Calculated properties

## RbBaAlF₆ [No. 216]
r²SCAN+rVV10 results
net magnetic moment μ: 0.00 μB per atom

## HfMn₆Ir₆ [No. 65]
DFT (r2SCAN) results
net magnetic moment μ: 0.00 μB per atom

## niobium hemicarbide (Nb₂C) [No. 164]
DFT-PBE results
net magnetic moment μ: 0.00 μB per atom

## NaMn₂SbTe [No. 156]
r²SCAN+rVV10 results
net magnetic moment μ: 0.00 μB per atom

## PdVAsO₆ [No. 149]
r²SCAN+U results
net magnetic moment μ: 0.00 μB per atom

## Nb₉Se [No. 12]
DFT (r2SCAN) results
net magnetic moment μ: 0.00 μB per atom

## SrCuFeS₃ [No. 63]
DFT (r2SCAN) results
net magnetic moment μ: 0.00 μB per atom

## Ru2Rh3 [P-3m1]
DFT (r2SCAN) results
net magnetic moment μ: 0.00 μB per atom

## Sr₄FeOS₄ [No. 36]
DFT (r2SCAN) results
net magnetic moment μ: 0.00 μB per atom

## Mn₄PbBi₃ [No. 194]
DFT (r2SCAN) results
net magnetic moment μ: 1.90 μB per atom

## CsCu₂CrSe₄ [No. 40]
DFT (r2SCAN) results
net magnetic moment μ: 0.12 μB per atom

## cubic Cs3Sb [Fm-3m]
r²SCAN+rVV10 results
net magnetic moment μ: 0.00 μB per atom